Computed values

Within detailed balance with unit sticking on r2SCAN+rVV10//rev-vdW-DF2, TiI₄ adsorbed on the silicon-terminated (021) face of the C49 polymorph of TiSi₂ (a axis shortest, b axis longest) (remark: the same calculation in rev-vdW-DF2 missed its lab check on binding energies; the surface itself rearranges) is found to have a log10(k_des/s⁻¹) at 200 °C of -3.2, a log10(k_des/s⁻¹) at 300 °C of 0.4 and a log10(k_des/s⁻¹) at 400 °C of 3.0.
Within detailed balance with unit sticking on rev-vdW-DF2, SiF₃I* on tetragonal MoSi₂(110) (Mo/Si termination) (remark: this method missed its lab check on binding energies) is found to have a log10(k_des/s⁻¹) at 200 °C of 8.3, a log10(k_des/s⁻¹) at 300 °C of 9.6 and a log10(k_des/s⁻¹) at 400 °C of 10.5.
NiCp(NO) adsorbed on Ni/Si-terminated NiSi(010) (axes b < a < c) was studied in detailed balance with unit sticking on optB88-vdW//rev-vdW-DF2 (remark: the same calculation in rev-vdW-DF2 missed its lab check on binding energies), where its log10(k_des/s⁻¹) at 200 °C equals -13.3, its log10(k_des/s⁻¹) at 300 °C equals -8.0 and its log10(k_des/s⁻¹) at 400 °C equals -4.3.
Within detailed balance with unit sticking on rev-vdW-DF2, CH₃OH* on Ru(0001) (remark: this method missed its lab check on binding energies) is found to have a log10(k_des/s⁻¹) at 200 °C of 8.6, a log10(k_des/s⁻¹) at 300 °C of 9.8 and a log10(k_des/s⁻¹) at 400 °C of 10.7.
adsorbed SiI₃CH₂CHCH₂ on Si-terminated CoSi₂(111) was studied in detailed balance with unit sticking on optB88-vdW//rev-vdW-DF2 (remark: the same calculation in rev-vdW-DF2 missed its lab check on binding energies), where its log10(k_des/s⁻¹) at 200 °C equals 10.9, its log10(k_des/s⁻¹) at 300 °C equals 12.4 and its log10(k_des/s⁻¹) at 400 °C equals 13.5.
Within detailed balance with unit sticking on r2SCAN+rVV10//rev-vdW-DF2, CH₃C(CH₃)O* on Mo(110) (remark: the same calculation in rev-vdW-DF2 missed its lab check on binding energies) is found to have a log10(k_des/s⁻¹) at 200 °C of -4.3, a log10(k_des/s⁻¹) at 300 °C of -0.3 and a log10(k_des/s⁻¹) at 400 °C of 2.4.
Within detailed balance with unit sticking on r2SCAN+rVV10//rev-vdW-DF2, CHCOH* on Rh(111) (remark: the same calculation in rev-vdW-DF2 missed its lab check on binding energies; the slab's lower magnetic state isn't used) is found to have a log10(k_des/s⁻¹) at 200 °C of -21.9, a log10(k_des/s⁻¹) at 300 °C of -15.0 and a log10(k_des/s⁻¹) at 400 °C of -10.1.
Within detailed balance with unit sticking on rev-vdW-DF2, adsorbed SiCl₂I₂ on Si-terminated NiSi₂(111) (remark: this method missed its lab check on binding energies) is found to have a log10(k_des/s⁻¹) at 200 °C of 11.6, a log10(k_des/s⁻¹) at 300 °C of 12.5 and a log10(k_des/s⁻¹) at 400 °C of 13.1.
Within detailed balance with unit sticking on rev-vdW-DF2, CF3CHCHC(CF3)O adsorbed on Al-terminated θ-CuAl2(001) (remark: this method missed its lab check on binding energies) is found to have a log10(k_des/s⁻¹) at 200 °C of -14.9, a log10(k_des/s⁻¹) at 300 °C of -8.8 and a log10(k_des/s⁻¹) at 400 °C of -4.6.
O2 adsorbed on Ni-terminated δ-Ni2Si(100) (axes b < a < c) was studied in detailed balance with unit sticking on r2SCAN+rVV10//rev-vdW-DF2 (remark: the same calculation in rev-vdW-DF2 missed its lab check on binding energies; some starts fell apart, so it may be short-lived), where its log10(k_des/s⁻¹) at 200 °C equals -2.0, its log10(k_des/s⁻¹) at 300 °C equals 1.1 and its log10(k_des/s⁻¹) at 400 °C equals 3.3.
Within detailed balance with unit sticking on RPBE//rev-vdW-DF2, adsorbed CH₃CCH on Al/Co-terminated CoAl(110) (remark: the same calculation in rev-vdW-DF2 missed its lab check on binding energies) is found to have a log10(k_des/s⁻¹) at 200 °C of -3.0, a log10(k_des/s⁻¹) at 300 °C of 0.5 and a log10(k_des/s⁻¹) at 400 °C of 3.0.
Within detailed balance with unit sticking on rev-vdW-DF2, Zn(C2H5)2 adsorbed on Ir(111) (remark: this method missed its lab check on binding energies; some starts fell apart, so it may be short-lived) is found to have a log10(k_des/s⁻¹) at 200 °C of -1.2, a log10(k_des/s⁻¹) at 300 °C of 2.2 and a log10(k_des/s⁻¹) at 400 °C of 4.6.
the Mo₂N(001) slab (β phase, Mo/N termination) with MoCl₃ adsorbed was studied in detailed balance with unit sticking on RPBE//rev-vdW-DF2 (remark: the same calculation in rev-vdW-DF2 missed its lab check on binding energies; some starts fell apart, so it may be short-lived), where its log10(k_des/s⁻¹) at 200 °C equals -16.8, its log10(k_des/s⁻¹) at 300 °C equals -10.7 and its log10(k_des/s⁻¹) at 400 °C equals -6.4.
Within detailed balance with unit sticking on r2SCAN+rVV10//rev-vdW-DF2, cyclo[CH(CH₃)CH₂CH₂CH₂CH₂]* on Si-terminated PtSi(011) (lattice axes b < a < c) (remark: the same calculation in rev-vdW-DF2 missed its lab check on binding energies) is found to have a log10(k_des/s⁻¹) at 200 °C of 10.9, a log10(k_des/s⁻¹) at 300 °C of 11.8 and a log10(k_des/s⁻¹) at 400 °C of 12.4.
Within detailed balance with unit sticking on rev-vdW-DF2, Ru/Si-terminated CsCl-structured RuSi(110) with adsorbed cyclo[C(CHCH₃)CHCHCHCH] (remark: this method missed its lab check on binding energies) is found to have a log10(k_des/s⁻¹) at 200 °C of 0.8, a log10(k_des/s⁻¹) at 300 °C of 3.8 and a log10(k_des/s⁻¹) at 400 °C of 5.9.
adsorbed AlF₃ on Al-terminated Al₃Ta(110) was studied in detailed balance with unit sticking on r2SCAN+rVV10//rev-vdW-DF2 (remark: the same calculation in rev-vdW-DF2 missed its lab check on binding energies), where its log10(k_des/s⁻¹) at 200 °C equals -11.1, its log10(k_des/s⁻¹) at 300 °C equals -6.3 and its log10(k_des/s⁻¹) at 400 °C equals -2.9.
adsorbed AlH₂F on Al/Rh-terminated RhAl(110) was studied in detailed balance with unit sticking on rev-vdW-DF2 (remark: this method missed its lab check on binding energies), where its log10(k_des/s⁻¹) at 200 °C equals -16.2, its log10(k_des/s⁻¹) at 300 °C equals -10.7 and its log10(k_des/s⁻¹) at 400 °C equals -6.8.
Within detailed balance with unit sticking on rev-vdW-DF2, WOI adsorbed on W(110) (remark: this method missed its lab check on binding energies) is found to have a log10(k_des/s⁻¹) at 200 °C of -53.9, a log10(k_des/s⁻¹) at 300 °C of -41.2 and a log10(k_des/s⁻¹) at 400 °C of -32.4.